Computed values

Calculations on the etch step (*Si)SiF3 + HF(g) + NH3(g) → *SiH + NH3(g) + SiF4(g) (HF breaking the last Si-Si back bond, with NH3 as the proton's relay; once the site has reacted with 2 HF) on Si(111) with one H bonded to every outermost Si atom (1.15 nm² surface cell) with HSE06-D3(BJ)//r2SCAN+rVV10 with a ωB97M-V cluster correction (remark: not checked against measurements) yield a total adsorption energy of both molecules before reaction, negative if bound of -0.84 eV, an overall reaction energy, separated reactants to separated products of -1.75 eV, a final-state energy before desorption, relative to the separated reactants of -2.18 eV and a co-desorption energy of the two gaseous products of 0.43 eV. Calculations on C at the Σ5 (310)[001] symmetric tilt grain boundary in fcc Rh (one solute atom per 0.91 nm²) with RPBE (remark: only its sign in r2SCAN was checked against measurements) yield a change in ideal work of separation per segregant atom, Rice-Wang thermodynamic model, segregant remaining at its as-fractured site (negative if embrittling) of -0.48 eV. Calculations on AlBrI3(ads) → AlI3(ads) + Br(ads) on Al-terminated Al3Ta(110) with harmonic transition-state theory on rev-vdW-DF2 (remark: this method missed its lab check on barriers) yield a log10 of the reverse rate constant in s⁻¹ at 300 °C, per site at unit coverages of 6.0. Calculations on sphalerite-type AlN with Sc occupying 58.3% of the cation sublattice (stress-free, Sc28Al20N48 SQS supercell, one configuration) with r2SCAN (remark: not checked against measurements) yield an energy relative to the rock salt phase of 195.3 meV per formula unit. Calculations on MnP-structured NiSi(010) dosed with 7.9 C atoms per nm² at random positions and annealed (2-sample average, 114 Å² lateral cell) with LAK + Boltzmann transport (remark: the same calculation in r2SCAN missed its lab check on pure metals) yield a drift-momentum loss fraction 1 − p on electron scattering (specular = 0) of 0.715, a direction-averaged (ρ − ρ_bulk)·d per surface of a thick film of 15.55 μΩ cm nm, a dρ/d(1/t) per surface in the thick-film limit, J ∥ [100] of 11.96 μΩ cm nm and a dρ/d(1/t) per surface in the thick-film limit, J ∥ [001] of 19.15 μΩ cm nm. Calculations on SiHN(CH3)2* dissociation to SiN(CH3)2* + H* at the (111) surface of molybdenum with RPBE//rev-vdW-DF2 (remark: not checked against measurements) yield a surface reaction energy ΔE, each adsorbate in its own cell of -0.29 eV. Calculations on interstitial Mg in zinc-blende AlAs (space group F-43m) with r2SCAN yield a Q_Bader(Mg), q = +2 of 1.63 e. With r2SCAN+rVV10, we obtain for a free-standing (101) slab of polar orthorhombic (Pca21) Hf0.5Zr0.5O2 with 16 cation layers (clean slab, c as the polar axis, Hf layers alternating with Zr layers) (remark: not checked against measurements; it may have no barrier to the lower form; only metastable) a mean metal–ligand bond distance ⟨d⟩ in metal layer 13 numbered from the positive polar face of 2.123 Å, a mean metal–ligand bond distance ⟨d⟩ in metal layer 14 numbered from the positive polar face of 2.130 Å, a mean metal–ligand bond distance ⟨d⟩ in metal layer 15 numbered from the positive polar face of 2.107 Å and a mean metal–ligand bond distance ⟨d⟩ in metal layer 16 numbered from the positive polar face of 2.060 Å. With rev-vdW-DF2, we obtain for the reaction Mo((CH3)3CNH)((CH3)3CN)(NH3)* → Mo((CH3)3CN)(NH3)* + (CH3)3CNH* on Mo/N-terminated β-Mo2N(001) (remark: this method puts whole depositions too far uphill; the program warned about an electronic state) a surface reaction energy ΔE, each adsorbate in its own cell of 0.66 eV. Calculations on O_i in a-In-Zn-O (In:Zn = 5:1) (at a site where it rests at charge 0 as a peroxide ion, with O bonded to In at 2.24 Å, In at 2.26 Å, In at 2.48 Å, and O bonded to Zn at 1.99 Å, In at 2.16 Å, In at 2.47 Å) with HSE06 (remark: a learned potential made the glass; not checked against measurements, and a related check on crystals missed; a single hole may be bound too weakly; one site in one model; a lower form of another sort isn't counted) yield a (0/-1) acceptor level below the conduction band of 0.00 eV, a (-1/-2) double acceptor level below the conduction band of 1.12 eV, a (0/-1) acceptor level above the valence band of 1.89 eV and a (-1/-2) double acceptor level above the valence band of 0.77 eV. With r2SCAN on HSE06 geometries, we obtain for the complex formed by N incorporated on the O sublattice and N incorporated on the O sublattice in IGZO (space group P2/m) (Ga and Zn ordered in rows, charge +3, spin 1/2, on the O site with 2 Ga and 2 Zn at a mean 1.99 Å and the O site with 1 Ga and 3 In at a mean 2.15 Å, about Cs symmetry, nucleus: Ga with 3 O at 1.80 to 1.83 Å and 1 N at 1.98 Å, 2.47 Å from the atom with the most spin) a Voronoi spin population of the atom of 0.051 electrons. With PBEsol on HSE06 geometries, we obtain for Cu incorporated on the Si sublattice in zinc blende Si0.5Ge0.5 (an ordered alloy, charge 0, spin 1/2, about Cs symmetry, nucleus: Ge with 1 Cu at 2.33 Å and 3 Si at 2.38 to 2.41 Å, 3.85 Å from the atom with the most spin) (remark: not the lowest state that a search found; not HSE06's ground state; probably depends on the cell's size; a mean over unlike nuclei or directions; sensitive to the k-mesh) a Voronoi spin population of the atom of 0.053 electrons.